Simulation summary

When the (110) surface of Ir₅Sc₃Si₂ (P4/mbm, tetragonal) is calculated with r²SCAN+rVV10, the γ_surf is 2.31 J m-2.